## MoScB$_2$ (Amm2)
r²SCAN results
remark: metallic, and in good metals electrons carry most of the heat
carrier thermal conductivity at room temperature according to the Wiedemann–Franz law: 46 W/mK
B/G: 1.21
longitudinal sound velocity v$_L$: 8.54 km s⁻¹
transverse sound velocity: 5.35 km s⁻¹
mean acoustic wave velocity: 5.89 km s⁻¹
Debye temperature T$_D$: 779 K
lower limit of lattice thermal conductivity: 2.1 W/mK

## GaV$_3$C$_2$ (P6$_3$/mmc)
r²SCAN results
remark: metallic, and in good metals electrons carry most of the heat
carrier thermal conductivity at room temperature according to the Wiedemann–Franz law: 26 W/mK
B/G: 1.42
longitudinal sound velocity v$_L$: 8.14 km s⁻¹
transverse sound velocity: 4.90 km s⁻¹
mean acoustic wave velocity: 5.42 km s⁻¹
Debye temperature T$_D$: 730 K
lower limit of lattice thermal conductivity: 2.0 W/mK

## Tc$_2$Th (P6$_3$/mmc)
r²SCAN results
remark: metallic, and in good metals electrons carry most of the heat
carrier thermal conductivity at room temperature according to the Wiedemann–Franz law: 12 W/mK
B/G: 15.8
longitudinal sound velocity v$_L$: 3.89 km s⁻¹
transverse sound velocity: 0.94 km s⁻¹
mean acoustic wave velocity: 1.07 km s⁻¹
Debye temperature T$_D$: 119 K
lower limit of lattice thermal conductivity: 0.45 W/mK

## Zn$_2$AgRhBa$_4$ (P$\bar{6}$m2)
r²SCAN+rVV10 results
remark: metallic, and in good metals electrons carry most of the heat
Wiedemann–Franz estimate of the electron thermal conductivity in r2SCAN at room temperature: 12 W/mK
B/G: 3.52
longitudinal sound velocity v$_L$: 2.28 km s⁻¹
transverse sound velocity: 1.04 km s⁻¹
mean acoustic wave velocity: 1.17 km s⁻¹
Debye temperature T$_D$: 104 K
lower limit of lattice thermal conductivity: 0.22 W/mK

## MnPd4Au3 (I4/mmm)
r²SCAN results
remark: metallic, and in good metals electrons carry most of the heat
Wiedemann–Franz estimate of the electron thermal conductivity in PBEsol at room temperature: 180 W/mK
B/G: 3.59
longitudinal sound velocity v$_L$: 3.98 km s⁻¹
transverse sound velocity: 1.79 km s⁻¹
mean acoustic wave velocity: 2.02 km s⁻¹
Debye temperature T$_D$: 240 K
lower limit of lattice thermal conductivity: 0.67 W/mK

## IrPd2Al4 (Cmmm)
r²SCAN results
remark: metallic, and in good metals electrons carry most of the heat
carrier thermal conductivity at room temperature according to the Wiedemann–Franz law: 66 W/mK
B/G: 2.04
longitudinal sound velocity v$_L$: 5.83 km s⁻¹
transverse sound velocity: 3.17 km s⁻¹
mean acoustic wave velocity: 3.54 km s⁻¹
Debye temperature T$_D$: 425 K
lower limit of lattice thermal conductivity: 1.1 W/mK

## GaCuZr (P$\bar{6}$m2)
r²SCAN results
remark: metallic, and in good metals electrons carry most of the heat
carrier thermal conductivity at room temperature according to the Wiedemann–Franz law: 24 W/mK
B/G: 1.55
longitudinal sound velocity v$_L$: 5.70 km s⁻¹
transverse sound velocity: 3.36 km s⁻¹
mean acoustic wave velocity: 3.72 km s⁻¹
Debye temperature T$_D$: 435 K
lower limit of lattice thermal conductivity: 1.1 W/mK

## Sr3ZnIn (Cmcm)
r²SCAN results
remark: metallic, and in good metals electrons carry most of the heat
carrier thermal conductivity at room temperature according to the Wiedemann–Franz law: 10 W/mK
B/G: 1.46
longitudinal sound velocity v$_L$: 3.22 km s⁻¹
transverse sound velocity: 1.93 km s⁻¹
mean acoustic wave velocity: 2.13 km s⁻¹
Debye temperature T$_D$: 192 K
lower limit of lattice thermal conductivity: 0.36 W/mK

## Cu$_4$RhTa (F$\bar{4}$3m)
r²SCAN results
remark: metallic, and in good metals electrons carry most of the heat
carrier thermal conductivity at room temperature according to the Wiedemann–Franz law: 32 W/mK
B/G: 2.42
longitudinal sound velocity v$_L$: 5.32 km s⁻¹
transverse sound velocity: 2.74 km s⁻¹
mean acoustic wave velocity: 3.07 km s⁻¹
Debye temperature T$_D$: 393 K
lower limit of lattice thermal conductivity: 1.1 W/mK

## Cd$_2$Y (P6/mmm)
r²SCAN results
remark: metallic, and in good metals electrons carry most of the heat
Wiedemann–Franz estimate of the electron thermal conductivity in PBEsol at room temperature: 29 W/mK
B/G: 1.68
longitudinal sound velocity v$_L$: 3.95 km s⁻¹
transverse sound velocity: 2.27 km s⁻¹
mean acoustic wave velocity: 2.53 km s⁻¹
Debye temperature T$_D$: 260 K
lower limit of lattice thermal conductivity: 0.56 W/mK

## Al$_3$AuRu$_2$ (P4/mmm)
r²SCAN results
remark: metallic, and in good metals electrons carry most of the heat
carrier thermal conductivity at room temperature according to the Wiedemann–Franz law: 110 W/mK
B/G: 1.89
longitudinal sound velocity v$_L$: 5.88 km s⁻¹
transverse sound velocity: 3.28 km s⁻¹
mean acoustic wave velocity: 3.65 km s⁻¹
Debye temperature T$_D$: 450 K
lower limit of lattice thermal conductivity: 1.2 W/mK

## InTi$_4$GeC$_2$ (P$\bar{6}$m2)
r²SCAN results
remark: metallic, and in good metals electrons carry most of the heat
carrier thermal conductivity at room temperature according to the Wiedemann–Franz law: 36 W/mK
B/G: 1.36
longitudinal sound velocity v$_L$: 7.11 km s⁻¹
transverse sound velocity: 4.33 km s⁻¹
mean acoustic wave velocity: 4.79 km s⁻¹
Debye temperature T$_D$: 589 K
lower limit of lattice thermal conductivity: 1.5 W/mK